Calculated properties

transition-state theory on RPBE with r²SCAN+rVV10's prefactor run on a single Ir adatom at a B step (with a triangular microfacet), with Ti in every second site of its edge, of Ir(111) (remark: the same calculation in r2SCAN+rVV10 missed its lab check on barriers; the adatom is metastable, as it's lower once it enters or rearranges the surface; the added element's arrangement is assumed) finished: hop frequency per pathway for crossing the descending step at 25 °C = 330 s⁻¹, hop frequency per pathway for crossing the descending step at 100 °C = 31000 s⁻¹, hop frequency per pathway for crossing the descending step at 250 °C = 5.4e+06 s⁻¹, hop frequency per pathway for crossing the descending step at 400 °C = 9.4e+07 s⁻¹
ωB97M-V//PBE0-D3(BJ) run on gas-phase reaction GeH3Et → GeH3 + Et finished: bond dissociation enthalpy (BDE) at 298 K = 308.0 kJ/mol, reaction free energy at 298 K and 1 bar = 256 kJ/mol, reaction free energy at 500 K and 1 bar = 221 kJ/mol, reaction free energy at 700 K and 1 bar = 186 kJ/mol
detailed balance with unit sticking on r²SCAN+rVV10//rev-vdW-DF2 run on AlCp adsorbed on Al/Co-terminated CoAl(110) (remark: the same calculation in rev-vdW-DF2 missed its lab check on binding energies; the slab's lower magnetic state isn't used) finished: log10 of the desorption rate constant in s⁻¹ at 200 °C = -20.1, log10 of the desorption rate constant in s⁻¹ at 300 °C = -13.8, log10 of the desorption rate constant in s⁻¹ at 400 °C = -9.4
rev-vdW-DF2//r²SCAN+rVV10 run on clean Ru(0001), reaction HfI4 → HfI3* + I* at a full inhibitor layer of butanal (bound by butanal → C4H7O* + ½ H2; 3.8 per nm²), surface cell area 1.57 nm² (remark: not checked against measurements; the inhibitors move aside, over an unknown barrier; the top may be a constrained point on the way into the layer) finished: ETS − E(separated reactants) = -0.26 eV, TS energy on the inhibited surface relative to that on the uninhibited surface, each at its best site = 4.68 eV
HSE06 on r²SCAN geometries run on amorphous InGaZnO4, O atom (bonded to 1 In, 2 Ga and 1 Zn; 3.46 Å from the defect) at interstitial H (charge -1; as a hydroxyl; nearest metals Zn at 2.4 Å, Zn at 2.5 Å, Ga at 2.5 Å, Ga at 2.5 Å and In at 2.8 Å) (remark: such values missed their lab check; a learned potential made the glass; metals trap two of the electrons, and in HSE06 such forms are almost never as stable as charge +1) finished: ¹⁷O C_Q = 2.16 MHz
harmonic transition-state theory on RPBE//rev-vdW-DF2 run on surface reaction chain-C6(ads) → 2 CCC(ads) on the Al-terminated (110) surface of Al₃Ti, chain-C6: a chain of bare carbon atoms (remark: the surface itself rearranges) finished: base-10 logarithm of the forward reaction rate constant in s⁻¹ at 200 °C = 9.3, base-10 logarithm of the forward reaction rate constant in s⁻¹ at 300 °C = 9.9, base-10 logarithm of the forward reaction rate constant in s⁻¹ at 400 °C = 10.3, log10 of the reverse rate constant in s⁻¹ at 300 °C, per site at unit coverages = -7.1
ωB97M-V/SMD//B3LYP-D4 run on intermediate in the aqueous cleavage of the Si-C bond of SiF3-CH3 (a cluster model of a low-k organosilicate) by OH⁻, 3 further explicit waters, etchant at 1 mol/L, associative path; at this point: adduct finished: bond order (Wiberg) of the Si–C linkage to the departing fragment = 0.78, IAO atomic charge at the Si centre = 1.90 e, leaving-carbon IAO charge = -0.93 e, Wiberg index of the Si–O bond just formed = 0.69
B2GP-PLYP-D3(BJ)//ωB97X-D3(BJ) run on gas-phase dissociation BCl(NEt2) → BCl + NEt2 (remark: not checked against measurements) finished: BDE at 0 K = 3.76 eV
transition-state theory on PBE0-D3(BJ) on r²SCAN+rVV10 geometries run on a-Al₂O₃, one He atom (remark: not checked against measurements; a learned potential made the glass; uncertain by an order of magnitude or more; a real film may be far more permeable) finished: common logarithm of the infinite-dilution permeability in mol m⁻¹ s⁻¹ Pa⁻¹ at T = 25 °C (median of 5 supercells) = -40.0, common logarithm of the infinite-dilution permeability in mol m⁻¹ s⁻¹ Pa⁻¹ at T = 200 °C (median of 5 supercells) = -30.2, common logarithm of the infinite-dilution permeability in mol m⁻¹ s⁻¹ Pa⁻¹ at T = 400 °C (median of 5 supercells) = -25.3
DFT-r2SCAN run on Zn-site Al with added H close to the a-HfO₂/a-InGaZn₄O₇ interface, 6.8 Å into the a-InGaZn₄O₇ from interface 1 (remark: one site in one model; not checked against measurements) finished: passivation energy with respect to molecular H₂ for EF at midgap of amorphous InGaZn₄O₇ (exothermic < 0) = -0.87 eV
transition-state theory on HSE06-D3(BJ)//r²SCAN+rVV10 run on noncrystalline SiO₂ with a surface Si-CH₃ concentration of 4.1 per nm², reaction Mo(CO)6 → Mo(CO)5* + CO, in-plane cell area 1.45 nm², pressure of the gas 10 Pa (remark: not checked against measurements; may include the release of crowding strain; one patch of a glass that a learned potential made; the slab may have a lower form) finished: lg(k_des/s⁻¹) for gaseous product desorption, T = 250 °C = 12.7
ωB97X-D3(BJ) run on gaseous Ge(NMe2)3⁻, singlet, anion of: tris(dimethylamido)germanium finished: Ge Hirshfeld charge = 0.10 e, minimum q_Hirshfeld among the NMe₂ ligands = -0.37 e, maximum Hirshfeld group charge q(NMe2) of an individual dimethylamido ligand = -0.35 e
HSE06-D3(BJ)//r²SCAN+rVV10 run on mono-H-terminated Si(111), one H per top-layer Si, etch step (*Si)SiF3 + HF(g) → *SiH + SiF4(g) (HF breaking the last Si-Si back bond), 1.15 nm² supercell (remark: not checked against measurements) finished: pre-reaction adsorption energy, negative for a bound state = -0.20 eV, energy of the separated products relative to the separated reactants = -0.99 eV, ΔE_rxn (separated reactants → adsorbed products, before desorption) = -1.14 eV, energy change on desorption of the gaseous product = 0.15 eV
PBE0-D3(BJ)//ωB97X-D3(BJ) run on the gas-phase dissociative ionization e⁻ + Mo(NtBu)2(OH) → Mo(NtBu)(OH)⁺ + NtBu + 2 e⁻ (remark: not checked against measurements) finished: thermodynamic threshold energy at 0 K = 11.28 eV
optB88-vdW//r²SCAN+rVV10 run on a-Si₂N₂O (NH₂: 1.7 nm⁻², OH: 3.4 nm⁻², NH: 3.4 nm⁻²), reaction O-H* + BCl3 → O-BCl2* + HCl, surface cell area 1.18 nm² (remark: not checked against measurements; its edge-sharing tetrahedra may be unusually reactive; one patch of a glass that a learned potential made; the adsorbed by-product has given its proton to another atom; the slab has a lower form) finished: energy of the adsorbed products relative to the separated reactants = -1.59 eV, gaseous product desorption energy = 0.73 eV
B2GP-PLYP-D3(BJ)//ωB97X-D3(BJ) run on dissociative attachment of a free electron to SiHClBr₂ (gas phase, products SiHClBr⁻ and Br) (remark: not checked against measurements) finished: thermodynamic threshold energy at 0 K = 1.51 eV